Calculated properties

## BSe (R-3m)
r²SCAN+D4 results
mean atomic volume: 16.3 A^3/atom

## TiCo2Al5 (I4/mmm), (001) surface
RPBE results
RPBE adsorption energy of O: -1.58 eV
RPBE adsorption energy of C: 0.76 eV
RPBE adsorption energy of C relative to that of O: 2.344 eV

## Bi₃InTe₆ (R3m)
r²SCAN results
r2SCAN high-frequency relative permittivity: 22.04

## Y₂AlSe (Cmcm)
r²SCAN results
shear elastic modulus: 45 GPa
E: 113 GPa

## α-LaC₂
r²SCAN results
E_form: -0.32 eV atom⁻¹
experimental value: formation enthalpy = -17 kcal/mol (298 K)

## Zn₃Al₂Te₆ (R3)
r²SCAN+rVV10 results
shear elastic modulus: 22 GPa
E: 55 GPa

## Y₅Te₇ (C2/m)
r²SCAN+rVV10 results
mean atomic volume: 31.9 A^3/atom

## (11̄0) In₈Rh(PF₆)₇F₆ surface (P1)
r²SCAN results
remark: perhaps lowered by a distortion
surface formation energy: 0.09 J/m^2

## SnHPO3 (Cc)
r²SCAN+rVV10 results
shear elastic modulus: 20 GPa
E: 46 GPa

## RbCu₃S₂ (P3̄m1)
HSE06 results
computed direct band gap: 2.79 eV
computed E_g^SOC: 2.48 eV

## Ca2Ni7AlP3 (I-4m2)
r²SCAN results
E_form: -0.75 eV atom⁻¹

## TcCo₅Al₄ (P4/mmm)
r²SCAN results
compression modulus: 180 GPa